Computed values

compound & space group & case & method & remark & result \\
\hline
scheelite-type lutetium vanadate (001) surface & I4$_{1}$/a, no. 88 & 2 O termination above LuV, from the bulk band edges & r²SCAN & - & E$_{vac}$ − E$_{CBM}$ 4.79 eV \\
tetragonal AgInS₂ & - & thulium substituting for silver & HSE & further charges may be stable; 4f levels left out & (2+/+) charge transition level above the VBM 1.44 eV; (2+/+) charge transition level below the CBM 0.09 eV; (+/0) charge transition level above the VBM 1.51 eV; donor ionization energy (+/0) 0.02 eV \\
dibismuth tritelluride & Fmm2, no. 42 & - & r2SCAN+rVV10 & - & IE (monolayer) 5.56 eV; electron affinity of the monolayer 4.40 eV; layer height h from lowest to highest nucleus 7.62 angstrom; repeat distance per layer in the bulk 10.86 angstrom; closest interlayer contact distance 3.91 angstrom \\
ZnGa$_{2}$GeN$_{4}$ & I$\bar{4}$2m, no. 121 & O$_\text{N}$ defect, in equilibrium with the phases into which the crystal would decompose & r2SCAN with HSE06 band edges & - & defect formation energy with E$_{F}$ halfway between the VBM and CBM 0.09 eV \\
AlN & Fm-3m & C on N's site, in the growth that favours it most & r2SCAN with HSE06 band edges & further charges may be stable & defect formation energy ΔH$_{D}$,q (q = 0, E$_{F}$ = E$_{V}$) 2.32 eV; defect formation energy ΔH$_{D}$,q (q = -1, E$_{F}$ = E$_{V}$) 3.40 eV \\
strontium titanium trioxide & P4mm, no. 99 & - & r²SCAN & - & closest Ti–O contact distance 1.88 angstrom; closest Sr–O contact distance 2.72 angstrom \\
beta-GaS & P63/mmc & Br on S's site, in the growth that favours it most & r2SCAN+rVV10 with HSE06 band edges & - & defect formation energy ΔH$_{D}$,q (q = +1, E$_{F}$ = E$_{V}$) -0.15 eV; defect formation energy ΔH$_{D}$,q (q = 0, E$_{F}$ = E$_{V}$) 1.53 eV; defect formation energy ΔH$_{D}$,q (q = -1, E$_{F}$ = E$_{V}$) 3.46 eV \\
strontium gallium tantalate & I4/m, no. 87 & Cr$_\text{Ta}$ defect & r2SCAN with HSE06 band edges & - & (+/0) charge transition level above the VBM 1.46 eV; donor ionization energy (+/0) 4.20 eV; acceptor ionization energy (0/−) 1.87 eV; (0/−) charge transition level below the CBM 3.79 eV; (−/2−) charge transition level above the VBM 2.62 eV; (−/2−) charge transition level below the CBM 3.04 eV \\
CdZn4Te4Se & Imm2 & (100) surface, ending in CdZn4Te4Se over CdZn4Te4Se & r2SCAN+rVV10 & - & outward relaxation of surface Te atoms relative to the slab center 0.21 angstrom; outward relaxation of surface Zn atoms relative to the slab center -0.53 angstrom; outward relaxation of surface Se atoms relative to the slab center 0.16 angstrom; outward relaxation of surface Cd atoms relative to the slab center -0.56 angstrom \\
ZrPN3 & C2/c & (110) surface, ending in N over Zr & r²SCAN & - & surface energy 1.37 J/m² \\
ferric antimonate (010) surface & Cmmm, no. 65 & O termination above FeSbO$_{2}$ & r2SCAN+U & - & surface energy 0.65 J/m² \\
Pb$_{0.622}$Ge$_{0.378}$Se & Fm$\bar{3}$m, no. 225 & random solid solution & HSE & The cell didn't keep the structure that is given, since the atoms of one kind of site moved 0.12 Å together, so its values are those of a distorted form & computed fundamental gap including spin–orbit effects 0.82 eV \\
A15 Mo$_{3}$Ir (110) surface & - & a half layer of Mo termination above Mo and Ir & r²SCAN & - & work function Φ 4.30 eV \\
wurtzite GaN & P63mc & Al on Ga's site next to Fe on Ga's site & HSE & - & total magnetisation (charge state 0) 5 μ_B; total magnetisation (charge state -1) 4 μ_B \\
cubic antiperovskite Ca$_{3}$GeO & Pm$\bar{3}$m, no. 221 & - & r2SCAN with HSE06 band edges & - & p-type limit of E$_{F}$ − E$_{V}$ -1.06 eV; n-type Fermi-level limit below the conduction band edge -0.22 eV \\
SmZnSn & P63/mmc & (0001) surface, ending in Zn over Sn & r²SCAN & - & work function Φ 4.71 eV \\